DFT results

HSE06 hybrid DFT gives the (100) surface of ThOS (space group P4/nmm) (7.9 Å film) an electron affinity χ of 2.3 eV.
PBE+D3 predicts that GaAl (space group Pm) has a DOS within ~0.4 eV of EF of 0.361 states/eV per atom.
DFT (PBE) gives a neutral H interstitial in Si3CO8 (space group C2) (24-atom cell) a total spin moment per cell of 1 Bohr magnetons and a maximum local spin moment of 0.753 Bohr magnetons.
DFT (PBE) gives As substituting for Si (next to 2 Ge, 2 Si and 8 Ti) in Ti4Si3Ge (space group Fmmm) (8.33% As) a DOS within ~0.4 eV of EF of 0.637 states/eV per atom.
DFT (PBE) predicts that C_N in MoN (molybdenum mononitride) (space group P3m1) (1 in 18) has an a-axis length of 2.876 Å, a c of 2.846 Å, an average distance from the impurity site to the 6 nearest atoms of 2.182 Å and a relative change in volume per atom of 0.057 %.
r2SCAN meta-GGA gives a 2D sheet of GeSb2Se4 (space group R3m) (2 layers) (remark: doubtful) an electron work function of 5.8 eV.
r2SCAN meta-GGA predicts that Se_As (site 5 of 6) in GaB5As6 (space group Cm) (1 in 18) has a substitution energy E_sub of 1.7 eV.
DFT-LDA gives Sb_Mg in Mg2ZnO3 (space group P-3m1) (under +1.2% of biaxial strain in the (0001) plane ({111} on the underlying cubic axes), 1 in 8) an a-axis length of 2.998 Å, a c of 7.484 Å, an average distance from the impurity site to the 6 nearest atoms of 2.258 Å and a relative change in volume per atom of 4.315 %.
DFT (PBEsol) gives the (100) surface of EuPd2Si2 (space group I4/mmm) (4.2 Å film) a mean nearest-neighbor separation of 2.500 Å, a separation of the film's two opposite outermost atomic planes of 2.264 Å and a closest atom–atom distance of 2.383 Å.
DFT (PBEsol) gives the Ga3AlIn2N6 (10-10) surface (space group P31m) (9.9 Å film) an electron affinity χ of 4.2 eV.
r2SCAN meta-GGA gives a neutral As-on-In antisite in In2AlPAs2 (space group Cm) (30-atom cell, from the pure elements) (remark: doubtful) a formation energy E_f of 2.1 eV.
DFT (PBE) gives neutral Va_In in InGaO3 (space group R-3) (40-atom cell) an average nearest-neighbor outward relaxation at the defect site of 0.139 Å and a greatest distance moved by any host atom of 0.196 Å.
PW91 predicts that the Co3Cu (111) surface (space group Pm-3m) (6.1 Å film) has a DOS within ~0.2 eV of EF of 0.923 states/eV per atom and a maximum local spin moment of 1.818 Bohr magnetons.
DFT (PBE) predicts that the WC-type niobium mononitride (11-20) surface (space group P-6m2) (7.4 Å film) has a DOS within ~0.2 eV of EF of 0.578 states/eV per atom.
PBE+D3(BJ) gives neutral F_i in WMoS4 (space group P-6m2) (24-atom cell) a greatest distance moved by any host atom of 0.156 Å.
DFT (PBE) gives O_P (9-fold site) in MgRh6P4 (space group P-6m2) (1 in 12) a DOS within ~0.4 eV of EF of 0.404 states/eV per atom.
DFT (PBEsol) predicts that Th2SiGeO8 (space group I-4m2) has a hole effective mass (harmonic mean over directions) of 1.377 m_0, a Hill shear modulus of 56.29 GPa, a VRH Young's modulus of 152.1 GPa, a largest normal-mode wavenumber at the simulation cell's Brillouin-zone center of 875.2 cm-1, an energy of mixing ΔE_mix (reference states: ThSiO4 and ThGeO4, both in space group I41/amd) of 4.754 meV atom⁻¹ and a VRH Poisson's ratio of 0.351.
HSEsol predicts that a 2D sheet of Hf2Zr2S4TeSe3 has an electron affinity χ of 5.2 eV.
PBE+D3(BJ) gives W2Mo2Se6TeS (space group P3m1) an effective mass of electrons of 0.70 m_0.
PET-OMAD-S (machine-learned potential) gives SrZn2AsSb (space group P3m1) a cell volume per atom of 24 Å³ per atom.
DFT-LDA gives Ge2Sb2Se5 (space group P-3m1) (remark: doubtful: it includes the strain energy of another functional's geometry) a formation energy of -0.2 eV atom⁻¹.
PET-OMAD-S (machine-learned potential) gives the wurtzite zinc(II) sulfide (10-10) surface (space group P6_3mc) (13.3 Å film) a surface energy γ of 0.5 J m⁻².
DFT (PBE) gives the tetragonal rutile vanadium dioxide (100) surface (9.1 Å film) a DOS within ~0.2 eV of EF of 0.383 states/eV per atom, a near-EF spin polarization of 98.62 % and a maximum local spin moment of 1.334 Bohr magnetons.
PET-OMat-S (machine-learned potential) gives the Ni3Cu (100) surface (space group I4/mmm) (3.5 Å film) a surface energy γ of 2.1 J m⁻².
PW91 predicts that a (001) film of AuGa (about 13 Å thick) has an electron work function of 4.3 eV.
DFT-LDA gives a sheet of SnGeSe4 (space group P2/m) (1 layer) (remark: doubtful: it includes the strain energy of another functional's geometry) a formation energy of -0.2 eV atom⁻¹.
DFT (PBE) gives SrBaNb2O6 (space group P4/mmm) a DOS within ~0.4 eV of EF of 0.235 states/eV per atom.
r2SCAN+rVV10 gives neutral Se_Mo (next to 3 Se and 3 Te) in Mo2SeTe3 (space group P3m1) (24-atom cell, from the pure elements) (remark: doubtful: it includes the strain energy of another functional's geometry) a formation energy E_f of 4.5 eV.
DFT (PBEsol) gives a 2D sheet of Ga3Te2Se (remark: doubtful) an ionization potential of 5.1 eV.
DFT (PBEsol) gives Nb substituting for Ti (site 3 of 3) in HfTi3Si4 (space group Pm) (8.33% Nb) a DOS within ~0.4 eV of EF of 0.380 states/eV per atom.
DFT (PBE) gives a (100) surface slab of NiGe (nickel germanide) (about 8 Å thick) an electron work function of 4.4 eV.
DFT (PBEsol) predicts that the PdAl2 (111) surface (space group Fm-3m) (10.3 Å film) has an electron work function of 4.3 eV.